* a free-standing (111) film of 6 cation layers cut from polar orthorhombic (Pca21) Hf0.5Zr0.5O2, polar axis c, Hf and Zr in alternate planes, 1×2 cell, with 2 × (OH⁻ added on the positive face and H⁺ added on the negative face), doped with 2 Y for Hf and 1 O vacancy per 91 Å² cell, dopants in the outermost cation layer at the polarization's negative face: r2SCAN+rVV10 (remark: not checked against measurements; includes a lasting rearrangement of the host; sensitive to the arrangement of H) vacuum-level offset of the doped film minus that of the undoped film (positively polarized surface relative to negatively polarized surface) 0.52 eV
* m-Hf0.5Zr0.5O2 (001) slab in vacuum (P21/c, 6 cation layers), Hf and Zr in alternate planes, 2×1 cell, bare, doped with 1 Ce for Hf per 53 Å² cell, dopants in the middle layers: r2SCAN on r2SCAN+rVV10 geometries (remark: not checked against measurements; its sign can depend on which middle layer the dopants took) dopant-induced change in the vacuum energy difference across the slab (surface with higher E_vac before doping minus the opposite surface) 0.02 eV
* free-standing HfO2 slab (parent phase: polar orthorhombic Pca21, orientation: (001), cation layers: 6), c polar, 52 Å² 1×2 cell, 2 × (OH⁻ on the P+ surface, H⁺ on the P− surface), 2 Sm replacing Hf in the outermost cation layer at P−, 1 oxygen vacancy per cell: r2SCAN+rVV10 (remark: not checked against measurements; sensitive to the arrangement of H) vacuum-level offset of the doped film minus that of the undoped film (positively polarized surface relative to negatively polarized surface) -0.78 eV
* free-standing HfO2 slab (parent phase: polar orthorhombic Pca21, orientation: (111), cation layers: 6), polarization along c, 1×2 surface cell, positive and negative polar surfaces bearing 2 OH⁻ and 2 H⁺ respectively, La-doped (2 on Hf sites, with 1 O vacancy, per 90 Å² cell), dopants in the surface cation layer on the positive side: r2SCAN on r2SCAN+rVV10 geometries (remark: not checked against measurements; sensitive to the arrangement of H) vacuum-level offset of the doped film minus that of the undoped film (positively polarized surface relative to negatively polarized surface) -0.26 eV
* free-standing Hf0.5Zr0.5O2 slab (parent phase: polar orthorhombic Pca21, orientation: (001), cation layers: 6), polar along c, Hf and Zr alternating plane by plane, 1×2 supercell, 2 OH⁻ added to the positive end and 2 H⁺ added to the negative end of the polarization, 2 Ga replacing Hf and 1 missing O per 53 Å² cell, dopants placed in the outermost cation layer at the positive end: PBEsol on r2SCAN+rVV10 geometries (remark: not checked against measurements; sensitive to the arrangement of H) vacuum-level offset of the doped film minus that of the undoped film (positively polarized surface relative to negatively polarized surface) 0.06 eV